compound, system, theory, remark, result
cyclo[CCHCHCHCH]* → cyclo[CCCHCHCH]* + H* on Mo(110), -, r2SCAN+rVV10//rev-vdW-DF2, not checked against measurements, reaction energy (each species adsorbed separately) -0.61 eV
P2_ad → 2 P_ad on Ru(10-15), -, rev-vdW-DF2, not checked against measurements, reaction energy (each species adsorbed separately) -1.78 eV
the reaction SiF* + H* → HF* + Si* on Si-terminated Mo5Si3(110), -, RPBE//rev-vdW-DF2, not checked against measurements, reaction energy (each species adsorbed separately) 1.75 eV
Si(001)-(2×1)-H surface with SB steps (rebonded), "reaction SiH2(g) + H* → SiH3* (insertion in a surface bond) at a surface Si atom that is rebonded to a step, 4.73 nm² surface cell", r2SCAN+rVV10, not checked against measurements; a structure isn't fully relaxed, reaction energy (from the separated reactants to the product) -2.97 eV